Simulation summary

cubic O6Pb2ScTa, at 12 GPa by AM05 => mean electron mass 0.26 electron masses
orthorhombic O2Sc2Se (No. 71) by DFT (PBEsol) => mean electron mass 1.57 electron masses
monoclinic MoS4Te2W2 (No. 8), -1% uniaxial strain along [010] by rev-vdW-DF2 => mean electron mass 0.62 electron masses
rhombohedral AsMgO8PSr2 (No. 160) by mBJ => mean electron mass 0.52 electron masses
triclinic C6H8Cl6Cu2N4 (No. 2) by rVV10 (remark: not the ground state; doubtful: the gap is so narrow that the bands may be inverted) => mean electron mass 2.55 electron masses
Ba2PbSn2O7 (I4/mmm), at 10 GPa by DFT (PBEsol) => mean electron mass 0.58 electron masses
monoclinic Br6CdGe2 (No. 12), on the lattice of PbGe2Br6 by DFT (LDA) => mean electron mass 0.47 electron masses
rhombohedral Al3AsGa4P6 (No. 160), -0.5% biaxial strain in the (10-10) plane by DFT (PBEsol) (remark: doubtful) => mean electron mass 0.36 electron masses
monoclinic HfO6Y2Zn (No. 12) by DFT (PBEsol) => mean electron mass 0.57 electron masses
tetragonal AgClRaS (No. 129) by hybrid DFT (HSE06) => mean electron mass 0.27 electron masses
triclinic NaO12SbV4 (No. 2), +3% biaxial strain in the (001) plane, other dimensions held by vdW-DF-cx => mean electron mass 2.94 electron masses
monoclinic Au2C2N2OS (No. 6) by DFT (LDA) => mean electron mass 0.81 electron masses
wolframite-type InNbO4 by AM05 => mean electron mass 1.06 electron masses
tetragonal CGa2S (No. 122) by MS2 => mean electron mass 0.35 electron masses
CsCl-type CsBr (Pm-3m), -2.4% biaxial strain in the (110) plane, other dimensions held by hybrid DFT (HSE06) => mean electron mass 0.31 electron masses
tetragonal Na2Se4SiZn (No. 82) by vdW-DF => mean electron mass 0.24 electron masses
CsRbSrH4 (Cmcm) by AM05 => mean electron mass 0.72 electron masses
rhombohedral F3O3Rb3Te (No. 146) by r²SCAN+D3(BJ) => mean electron mass 0.68 electron masses
monoclinic Ag2CaSSe3Si (No. 8) by DFT (PBEsol) => mean electron mass 0.17 electron masses
HfTiO4 (P-421m), +1% biaxial strain in the (001) plane, other dimensions held by DFT (PBEsol) (remark: doubtful) => mean electron mass 3.17 electron masses
CdZn4S2Se3 (Imm2) by DFT (PBEsol) => mean electron mass 0.11 electron masses
cubic Cd6O8Ti (No. 225) by hybrid DFT (HSE06) => mean electron mass 0.24 electron masses
tetragonal HfO4Sn2 (No. 135) by DFT (PBEsol) => mean electron mass 0.45 electron masses
tetragonal ordered Mg0.25Cd0.5Hg0.25S (No. 121) by DFT (r2SCAN) => mean electron mass 0.18 electron masses